Bis(ethylcyclopentadienyl)ruthenium adsorbed on a full inhibitor layer of hexafluoroacetylacetone (enol) (bound by Hhfac → C5HO2F6* + ½ H2; 2.8 per nm²) on bare TiN(100) (1.78 nm² cell) was studied in r²SCAN+rVV10 (remark: its electronic state is in doubt), where its smallest separation between an H atom of the molecule and an F atom of an inhibitor equals 2.47 Å, its vertical distance of the precursor's Ru above the undisturbed layer's highest heavy atom equals 2.6 Å and its net QTAIM (Bader) charge of the adsorbed species equals 0.10 e.
Within r²SCAN+rVV10, bis(ethylcyclopentadienyl)ruthenium adsorbed on a full inhibitor layer of CF3COOH (bound by CF3COOH → C2O2F3* + ½ H2; 6.3 per nm²), less one molecule per cell, on Ru (0001), bare (cell footprint 1.57 nm²) (remark: the inhibitors move aside, over an unknown barrier) is found to have a smallest separation between an H atom of the molecule and an F atom of an inhibitor of 2.40 Å, a vertical distance of the precursor's Ru above the undisturbed layer's highest heavy atom of 3.2 Å and a net QTAIM (Bader) charge of the adsorbed species of 0.37 e.
Tricarbonyl(trimethylenemethane)ruthenium adsorbed on a full inhibitor layer of (dimethylamino)dimethyl(3,3,3-trifluoropropyl)silane (bound by SiMe2(C2H4CF3)(NMe2) + H* → SiC5H10F3* + C2H7N; 0.7 per nm²) on methylated amorphous SiO2 with 2.8 Si-CH3/nm² and 1.4 OH/nm² (model of SiOCH) (cell footprint 1.45 nm²) was studied in r²SCAN+rVV10 (remark: one patch of a glass that a learned potential made; the slab may have a lower form), where its smallest separation between an H atom of the molecule and an F atom of an inhibitor equals 2.50 Å, its vertical distance of the precursor's Ru above the undisturbed layer's highest heavy atom equals 0.2 Å and its net QTAIM (Bader) charge of the adsorbed species equals 0.00 e.